Computed values

Formula, Functional, Remark, Thermodynamic energy threshold E_thr at 0 K [eV]
electron-induced dipolar dissociation of gaseous SeO2(OH)2 into O⁻ and SeO(OH)2⁺, PBE0-D3(BJ)//ωB97X-D3(BJ), not checked against measurements, 11.49
gas-phase dissociative ionization e⁻ + Ni(PMe3) → Ni⁺ + PMe3 + 2 e⁻, CCSD(T)//ωB97X-D3(BJ), not checked against measurements; a large triples correction; a ground state's spin is unsure, 9.37